Task: estimate the r2SCAN result for the (116) surface of ScCo2B2 [I4/mmm] (no spin).
Answer: surface energy 2.42 J/m2